DFT results

Formula & Space group & System & Method & Remark & Result \\
\hline
MgLa2CoC & P4/mmm & B substituting for C, 1 in 6 & HISS & - & near-Fermi-level density of states (DOS, window half-width ≈ 0.4 eV) 0.485 states/eV per atom \\
Ge6 Hf5 Mo5 & P321 & - & HSE06 hybrid DFT & - & near-Fermi-level density of states (DOS, window half-width ≈ 0.4 eV) 0.473 states/eV per atom \\
Nb4 Ni1 Pt3 & Fmm2 & - & r2SCAN meta-GGA & - & near-Fermi-level density of states (DOS, window half-width ≈ 0.4 eV) 0.854 states/eV per atom; mixing energy relative to NbPt and NbNi in the Pmma structure 12.62 meV per atom \\
Mn2ZnC & P63/mmc & neutral Zn vacancy, 32-atom cell & r2SCAN+rVV10 & - & near-Fermi-level density of states (DOS, window half-width ≈ 0.4 eV) 0.436 states/eV per atom; spin polarisation in the vicinity of the Fermi level -44.35 %; total spin magnetic moment of the cell 40.11 μB; maximum site-projected spin moment 2.718 μB \\
ordered SnS$_{1.75}$Te$_{0.25}$ & Pm & neutral Sn vacancy (V$_{\mathrm{Sn}}$) (site 4 of 4), 24-atom cell & rev-vdW-DF2 & - & near-Fermi-level density of states (DOS, window half-width ≈ 0.4 eV) 0.110 states/eV per atom \\
Co4 Ir1 Zr1 & F-43m & Ni atom occupying a Co lattice site (Ni$_{\mathrm{Co}}$), 1 in 16 & r2SCAN meta-GGA & - & near-Fermi-level density of states (DOS, window half-width ≈ 0.4 eV) 1.006 states/eV per atom; spin polarisation in the vicinity of the Fermi level -56.33 %; total spin magnetic moment of the cell 27.1 μB; maximum site-projected spin moment 1.797 μB \\
Sr2PdIn2Sn4 & I4/mmm & - & HSE06 hybrid DFT & - & near-Fermi-level density of states (DOS, window half-width ≈ 0.4 eV) 0.429 states/eV per atom \\
Mg1 Pd1 Rh1 Zn1 & F-43m & In atom occupying a Mg lattice site (In$_{\mathrm{Mg}}$), 1 in 8 & DFT-LDA & doubtful & near-Fermi-level density of states (DOS, window half-width ≈ 0.4 eV) 0.242 states/eV per atom \\
modified-fluorite ruthenia & - & P atom occupying a Ru lattice site (P$_{\mathrm{Ru}}$), 1 in 8 & HSE06 hybrid DFT & - & near-Fermi-level density of states (DOS, window half-width ≈ 0.4 eV) 0.351 states/eV per atom \\
Fe1 Ir3 Zn2 & Cmmm & neutral Zn vacancy (V$_{\mathrm{Zn}}$) (site 1 of 3), 36-atom cell & r2SCAN meta-GGA & - & near-Fermi-level density of states (DOS, window half-width ≈ 0.4 eV) 0.628 states/eV per atom; spin polarisation in the vicinity of the Fermi level 23.53 %; total spin magnetic moment of the cell 24.77 μB; maximum site-projected spin moment 3.375 μB \\
Ca1 Hf1 Mg14 & P4/mmm & neutral Mg vacancy (V$_{\mathrm{Mg}}$) (site 5 of 5), 32-atom cell & HSE06 hybrid DFT & - & near-Fermi-level density of states (DOS, window half-width ≈ 0.4 eV) 0.476 states/eV per atom \\
ScFe4Al8 & I4/mmm & neutral Al vacancy (14-fold site), 26-atom cell & HSE06 hybrid DFT & - & near-Fermi-level density of states (DOS, window half-width ≈ 0.4 eV) 0.344 states/eV per atom; spin polarisation in the vicinity of the Fermi level -19.38 %; total spin magnetic moment of the cell 18.43 μB; maximum site-projected spin moment 2.643 μB \\